hybrid DFT (HSE06) predicts that substitutional Li (Li(C)) in diamond (C) (charge 0, spin 3/2, about C3v symmetry, nucleus: C with 4 C at 1.48 to 1.55 Å, 1.48 Å from the atom with the most spin, mean of 3 alike) has an isotropic ¹³C hyperfine coupling a of -6.21 MHz, an axial ¹³C hyperfine coupling b (A∥ = a + 2b) of 0.97 MHz, a net spin on the atom (in its Voronoi cell) of 0.007 electrons, a net s spin on the atom (in its PAW sphere) of -0.003 electrons and a net p spin on the atom (in its PAW sphere) of -0.004 electrons. DD-PBE0 on HSE06 geometries predicts that the Ti-P pair (Ti(Si)–P(C)) in 4H-CSi (4H polytype, charge 0, spin 1/2, on the quasi-cubic site of C and the quasi-cubic site of Si, about Cs symmetry, nucleus: C with 3 Si at 1.83 to 1.84 Å and 1 Ti at 2.04 Å, 2.04 Å from the atom with the most spin, mean of 2 alike) (remark: not fully relaxed) has an isotropic ¹³C hyperfine coupling a of -7.01 MHz, an axial ¹³C hyperfine coupling b (A∥ = a + 2b) of 2.46 MHz and a net spin on the atom (in its Voronoi cell) of 0.028 electrons.